First-principles data

| Formula | Case | Theory | Remark | O 1s binding energy shift in the initial-state approximation, relative to the O mean in the pristine film [eV] | Defect-induced initial-state shift in the O 1s binding energy of the same atom [eV] |
|---|---|---|---|---|---|
| amorphous InGaZnO4 | O atom (bonded to 2 Ga and 1 Zn; to 1 In, 2 Ga and 1 Zn without the defect; 3.22 Å from the defect) at interstitial H (charge +1; as a hydroxyl; nearest metals In at 2.6 Å, In at 2.7 Å, Ga at 3.0 Å, Ga at 3.0 Å and Zn at 3.4 Å) | r²SCAN | not checked against measurements; a learned potential made the glass; without the cell's charged background, about 0.2 eV higher per unit of positive charge; with the core hole its sign may differ | 0.15 | -0.61 |